Calculated properties

crystal, case, functional, remark, result
the reaction Ru(Me-amd)(CO)* → Ru(CO)* + Me-amd* on Ru(0001) precovered with 9.8 O per nm², "1.02 nm² cell, Me-amd: N,N'-dimethylacetamidinate", harmonic transition-state theory on RPBE//rev-vdW-DF2, DFT didn't follow the whole path, "log10 of the forward rate coefficient in s⁻¹ at 200 °C -12.3; log10 of the forward rate coefficient in s⁻¹ at 300 °C -8.3; log10 of the forward rate coefficient in s⁻¹ at 400 °C -5.5; log10 of the reverse rate constant in s⁻¹ at 300 °C, per site at unit coverages 0.8"
reaction of adsorbed N(CH3)2 with adsorbed HCOOH to form adsorbed HN(CH3)2 and HCOO on Mo(111), -, harmonic transition-state theory on optB88-vdW//rev-vdW-DF2, the same calculation in rev-vdW-DF2 missed its lab check on barriers, "base-10 logarithm of the per-site forward rate constant in s⁻¹ at 200 °C and unit coverages 9.3; base-10 logarithm of the per-site forward rate constant in s⁻¹ at 300 °C and unit coverages 9.9; base-10 logarithm of the per-site forward rate constant in s⁻¹ at 400 °C and unit coverages 10.2; log10 of the reverse rate constant in s⁻¹ at 300 °C, per site at unit coverages 5.7"